First-principles data

| crystal | space group | case | method | remark | result |
|---|---|---|---|---|---|
| Hg₂MgO₃ | Cmc2₁, #36 | - | PBEsol+D3(BJ) | - | mean atomic volume 15 Å³ per atom |
| Cu₃AsSe₄ | I4̄2m, #121 | Sb_Se, substituted fraction x = 1/16 | DFT (PBEsol) | - | density of electronic states g(E) within roughly 0.4 eV on either side of the Fermi level 0.400 states/eV per atom |
| MgPt₂Al(100) slab | I4/mmm, #139 | film 6.1 angstroms in thickness | HSE03+SOC | - | calculated energy gap 0.0 eV |
| VNiGa | I4mm, #107 | - | DFT (PBEsol) | - | second-order elastic constant C13 164.7 GPa; second-order elastic constant C33 239.6 GPa; second-order elastic constant C44 134.8 GPa; Poisson's ratio (Voigt–Reuss–Hill average) 0.312; polycrystalline longitudinal sound velocity 6.040 km s⁻¹; transverse elastic wave velocity in the polycrystal 3.158 km s⁻¹ |
| YRhInGa₄ | P4/mmm, #123 | Cu_Ga, substituted fraction x = 1/16 | r2SCAN meta-GGA | - | substitution energy E_sub 0.6 eV |
| ZrTaSn₂Se₈ | P2/m, #10 | neutral V_Sn, supercell size: 36 atoms | r2SCAN+D3(BJ)+SOC | doubtful: the cell, or its vacuum, may be too small for this result | density of electronic states g(E) within roughly 0.4 eV on either side of the Fermi level 0.202 states/eV per atom |
| HfZr₂CN₂ | I4/mmm, #139 | P_C, substituted fraction x = 1/5 | HSE06 hybrid DFT | - | substitution energy E_sub 1.5 eV |
| RuAl5 | I4/mcm | Pd substituting for Ru, 1 in 8 | HSE06 hybrid DFT | - | density of electronic states g(E) within roughly 0.4 eV on either side of the Fermi level 0.333 states/eV per atom |
| YScAlInN₄ | Cm, #8 | - | DFT (PBEsol) | - | K0 191 GPa |
| LuAg₄(110) slab | I4/m, #87 | film 9.4 angstroms in thickness | DFT (PBEsol) | - | E_vac − EF 4.3 eV |
| MgLa₂SiO₆(100) slab | I4/m, #87 | film 8.0 angstroms in thickness | optPBE-vdW | - | IP 6.1 eV |
| MgY₂Ga₂ | P4/mbm, #127 | neutral V_Mg, 30-atom supercell, elemental reference states | SG4 | doubtful: it includes the strain energy of another functional's geometry | defect formation energy 2.2 eV |
| NbFeGe(010) slab | Pnma, #62 | film 7.6 angstroms in thickness | HSE12s | - | density of electronic states g(E) within roughly 0.2 eV on either side of the Fermi level 0.319 states/eV per atom; spin polarization P close to the Fermi level -9.25 %; maximum local spin moment 3.471 Bohr magnetons |
| Sc₂Pd₃Al | P3̄m1, #164 | - | DFT (PBEsol) | - | mean atomic volume 16 Å³ per atom |
| beta-gallium sesquiselenide | - | Ni_Ga (site 2 of 2), substituted fraction x = 1/12 | r2SCAN+rVV10 | - | net magnetic moment of the simulation cell (spin only) 3 Bohr magnetons; maximum local spin moment 1.423 Bohr magnetons |
| Au3Zn | P-6m2 | (11-20) surface, 4.4 Å film | r2SCAN meta-GGA | doubtful | E_vac − EF 4.8 eV |
| In₅N₃As₂ | R3̄m, #166 | - | PET-OMat-S (machine-learned potential) | - | mean atomic volume 17 Å³ per atom |
| Hf₃RhCo₂Al₃(101̄0) slab | P6̄2m, #189 | film 17.8 angstroms in thickness | r2SCAN meta-GGA | - | density of electronic states g(E) within roughly 0.2 eV on either side of the Fermi level 0.660 states/eV per atom |
| MgLaZnIn₂ | I4̄m2, #119 | neutral V_In, supercell size: 25 atoms | optB88-vdW | - | density of electronic states g(E) within roughly 0.4 eV on either side of the Fermi level 0.510 states/eV per atom |
| W3RuIr2 | P4/mmm | (101) surface, 8.0 Å film | HSE12s | - | density of electronic states g(E) within roughly 0.2 eV on either side of the Fermi level 0.737 states/eV per atom |
| SrPd₂Bi(100) slab | Pna2₁, #33 | film 11.6 angstroms in thickness | WC | - | density of electronic states g(E) within roughly 0.2 eV on either side of the Fermi level 0.314 states/eV per atom |
| Nb₂Pd₉In | P4/mmm, #123 | Pt_Pd (site 4 of 4), substituted fraction x = 1/18 | r2SCAN meta-GGA | - | substitution energy E_sub -0.3 eV |
| FeNbF6 | Fm-3m | neutral Nb vacancy, 32-atom cell | r2SCAN+rVV10 | doubtful: the result may have an error that comes from the set-up or the analysis | maximum local spin moment 3.791 Bohr magnetons |
| CoI2O6 | P21 | (001) surface, 9.3 Å film | r2SCAN+rVV10 | - | maximum local spin moment 2.617 Bohr magnetons |